Calculated properties

ordered CdS₀.₅Se₀.₁₂₅Te₀.₃₇₅ (P1, #1), neutral Cd-site vacancy (site 3 of 8), calculated in a cell of 32 atoms by DFT (LDA) => maximum atom-resolved spin moment 0.001 μB
CeRuAsO (P4/nmm) by hybrid DFT (HSE06) => maximum atom-resolved spin moment 0.913 μB
In₂CrTeO₈ (Cmmm, #65), (010) facet, 10.3 Å thin film by hybrid DFT (HSE06) => maximum atom-resolved spin moment 1.900 μB
potassium calcium chloride (Cmcm, #63), neutral Ca-site vacancy, calculated in a cell of 30 atoms by DFT (r2SCAN) (remark: doubtful: the cell, or its vacuum, may be too small for this result) => maximum atom-resolved spin moment 0.444 μB
Cu₂MnGaSe₄ (I-42m, #121) by hybrid DFT (HSE06) => maximum atom-resolved spin moment 4.311 μB
Sb₃O₄Cl (P2/c, #13), neutral Cl-site vacancy, calculated in a cell of 32 atoms by DFT (r2SCAN) (remark: doubtful: the result may have an error that comes from the set-up or the analysis) => maximum atom-resolved spin moment 0.046 μB
RbScTl₂I₆ (R3, #146), Pb-on-Tl substitution (site 1 of 2), substituted fraction x = 1/6 by MS0 => maximum atom-resolved spin moment 0.657 μB
LiFeSn2O6 (C2/c), (001) surface, 11.0 Å film by DFT-PBEsol (remark: not the ground state; doubtful: the result may have an error that comes from the set-up or the analysis) => maximum atom-resolved spin moment 3.809 μB
Mg₃CoF₈ (C2/m, #12) by r²SCAN+rVV10 => maximum atom-resolved spin moment 2.769 μB
iron(II) pyrophosphate (C2/m, #12), (010) facet, 4.0 Å thin film by DFT (r2SCAN) => maximum atom-resolved spin moment 3.596 μB
LiFeO₃ (Pnna, #52) by hybrid DFT (HSE06) (remark: not the ground state) => maximum atom-resolved spin moment 2.669 μB
HoSI (Pmmn, #59), nanosheet, thickness 1 layer by rVV10 => maximum atom-resolved spin moment 3.761 μB
GdNiO3 (Pnma), (100) surface, 5.5 Å film by hybrid DFT (HSE06) => maximum atom-resolved spin moment 6.923 μB
samarium oxyfluoride (Pnma, #62) by DFT-PBEsol => maximum atom-resolved spin moment 4.939 μB
AgCoF₄ (Cmmm, #65), (010) facet, 14.5 Å thin film by PBEsol+U (remark: not the ground state) => maximum atom-resolved spin moment 3.163 μB
HfTi₂Te₆, nanosheet by WC (remark: doubtful) => maximum atom-resolved spin moment 0.034 μB